Calculated properties

crystal	space group	method	formation energy [eV/atom]
Hf2Mn3Fe	#166	DFT (PBEsol)	-0.32
BiGaTeO6	P312	SCAN+rVV10	-1.54